Calculated properties

ordered Hf0.5Zr0.5O2 (Pc), vacancy–lanthanum defect pair (Va_{O}–La_{Hf}), polar orthorhombic phase, alternating Hf/Zr (001) layers, charge state -1, O site coordinated by 2 Hf (2.04–2.13 Å) and 1 Zr (2.17 Å) by DFT-r2SCAN (remark: such values missed their lab check, which had only other elements; the frozen core may make Hf's shifts 10 to 20% too large) -> initial-state Hf 4f binding-energy shift from the perfect crystal (one atom 2.8 Å from the defect's centre) -0.34 eV